compound  symmetry  system  theory  remark  result
Co3AgCu3  P63mc  Mn substituting for Cu (site 1 of 3), 16.7% Mn  PBEsol+DMFT  -  largest lasting moment of a d shell in the paramagnet 1.673 μB; largest instantaneous moment of a d shell 2.590 μB
Sc2GaAl3N6  P3m1  neutral Sc vacancy (site 1 of 2), 48-atom cell  DFT-HSE06  doubtful: the moment doesn't fit the electron count, so bands are partly filled on this k-mesh  computed widest gap near the Fermi level 2.026 eV; computed gap between filled and empty levels 0.000 eV; net spin moment of the cell 2.5 μB; largest spin moment on one atom 0.268 μB
delta′-Ti2N  I4_1/amd  cadmium dopant on a titanium site (Cd_Ti), 1 out of 20  DFT-r2SCAN  -  density of states within about 0.4 eV of the Fermi level 0.506 states/eV per atom
Y2Pt4Al3Ge  P-4m2  neutral Y vacancy, 30-atom cell, from the pure elements  DFT-PBEsol  -  defect formation energy 4.1 eV
Ta2VTiHfC5  Pm  -  MACE-MPA-0 (machine-learned potential)  -  energy of formation -0.7 eV per atom
ordered GaSb0.875P0.125  P3m1  -  DFT-HSE06  -  energy of formation -0.2 eV per atom
Al7Rh2Ru5  P2/m  silver dopant on a ruthenium site (Ag_Ru) (site 2 of 3), 1 out of 10  DFT (LDA)  doubtful: it includes the strain energy of another functional's geometry  substitution energy 0.4 eV
SrBiO2Cl  P21/m  -  DFT-HSE06  -  shortest distance between two atoms 2.056 Å
HfLa2MgO6  -  (11-20) film, about 11 Å thick, with sulfur in place of the outermost oxygen  DFT-HSE06  -  computed smallest direct gap 4.229 eV
MgS  F-43m  neutral Mg vacancy, 54-atom cell, Mg-rich  vdW-DF-C09  doubtful: it includes the strain energy of another functional's geometry  defect formation energy 6.3 eV
W2Cr2CN3  P-6m2  Mo substituting for W, 12.5% Mo  DFT-HSE06  -  density of states within about 0.4 eV of the Fermi level 0.410 states/eV per atom
Bi2Zn2Ba(10-11)  P-3m1  7.2 Å slab  DFT-r2SCAN  -  surface energy 0.2 J/m²